First-principles data

Zr2Nb2Pt (I4/mmm)
functional: r2SCAN
G: 51.1 GPa
Young's modulus E: 138 GPa
Poisson's ratio: 0.35
density ρ: 9.84 g/cm3
bulk modulus (K): 157 GPa
universal anisotropy: 0.04

Ag₂AuGa₈ (No. 12)
functional: r2SCAN
Ga 4p orbital occupancy per atom: 2.0
occupied Ga 4p band center relative to the Fermi level: -4.03 eV

Rb₂NaCeF₈ (No. 119)
functional: r2SCAN
saturation magnetisation μ_0M_s: 0.055 T

C₃₂H₂₂CuF₂N₆S₄ (No. 12)
functional: HSE06
calculated VBM–CBM gap: 2.00 eV

TiW₅ (No. 65)
functional: r2SCAN
density of states at the Fermi level: 0.50 per eV per atom

NdPdP (No. 194)
functional: r2SCAN
Bader volume averaged over Nd sites: 18.9 Å³
Bader volume averaged over Pd sites: 20.3 Å³
Bader volume averaged over P sites: 21.5 Å³

SrRh₆Sn₃Sb (No. 187)
functional: r2SCAN
Sb 5s orbital occupancy per atom: 1.5
occupied Sb 5s band center relative to the Fermi level: -10.77 eV
Sb 5p orbital occupancy per atom: 3.1
occupied Sb 5p band center relative to the Fermi level: -4.79 eV

BaGeS₂ (No. 14)
functional: HSE06
calculated VBM–CBM gap: 2.61 eV

Ti₈MnGa₂ (No. 71)
functional: r2SCAN
worst-axis resistivity scaling figure of merit ρ_0 × λ: 51.4 ×10⁻¹⁶ Ω m²

CuMgIn4S8 (R3m)
functional: r2SCAN
E_form: -0.80 eV/atom

CuHgPuO₅ (No. 15)
functional: r2SCAN+U
site-projected magnetic moment of Cu: -0.68 μ_B
site-projected magnetic moment of Pu: 1.81 μ_B

MgNi₃Si₂ (No. 194)
functional: r2SCAN
E_form: -0.47 eV/atom

Sc₉Sn₃C₂ (No. 164)
functional: r2SCAN
N_3d(E_F) of Sc in states/(eV·Sc atom): 0.94
N_5s(E_F) of Sn in states/(eV·Sn atom): 0.004
N_5p(E_F) of Sn in states/(eV·Sn atom): 0.088
N_2p(E_F) of C in states/(eV·C atom): 0.080

LaAu₆Ga₄ (No. 187)
functional: r2SCAN
C_abs/V of a small sphere in water (400–700 nm): 17 μm²/μm³
C_abs/V of a small sphere in water (700–1350 nm): 3.7 μm²/μm³

MgBi₂ (No. 63)
functional: r2SCAN+rVV10
E_form: -0.04 eV/atom

Ag₈Zn₃Ga₂ (No. 12)
functional: r2SCAN
mean atoms-in-molecules (AIM) charge on Ag: -0.14 e
mean atoms-in-molecules (AIM) charge on Zn: 0.24 e
mean atoms-in-molecules (AIM) charge on Ga: 0.20 e

Ca₂Tc₃O₈ (No. 12)
functional: r2SCAN
cell volume per atom: 12.6 Å^3/atom

YMgPd4Ga2 (R-3m)
functional: r2SCAN
Ga 4p orbital occupancy per atom: 2.4
occupied Ga 4p band center relative to the Fermi level: -3.18 eV

MoFeSn (No. 216)
functional: r2SCAN
density of states effective mass for electrons: 0.39 m0
effective density of states at the conduction band edge at 300 K: 6.1e+18 cm⁻³
energy of the next conduction band above the lowest one: 1.06 eV
hole mass: 1.0 m0
density of states effective mass of holes: 5.1 m0
300 K effective density of valence-band states N_V: 2.9e+20 cm⁻³

Ba6PdAg (R-3)
functional: r2SCAN
elastic stiffness C15: 1.2 GPa

KCdScBr₆ (No. 163)
functional: r2SCAN+rVV10
abs(C_Q) for Br: 103 MHz
highest pure quadrupole resonance frequency of bromine: 52.8 MHz

Y₃MgRh₈ (No. 160)
functional: r2SCAN
width of the photon-energy range with hyperbolic dispersion: 0.00 eV
average interband contribution to Im(ε) in the 800–2500 nm range: 60

V3Mn4Co (P4/mmm)
functional: r2SCAN
ħω_p (intraband, unscreened): 3.40 eV
lowest of the three principal unscreened plasma energies: 3.16 eV
energy of the lowest plasmon mode: 9.63 eV
solar absorptance of an opaque sample: 45 %
visible light transmission (VLT) through a 10 nm film: 21 %
width of the photon-energy range with hyperbolic dispersion: 0.00 eV

TiCuAuIn (No. 216)
functional: r2SCAN
reflectivity at 450 nm: 48 %
reflectivity at 550 nm: 39 %
reflectivity at 633 nm: 43 %
reflectivity at 650 nm: 44 %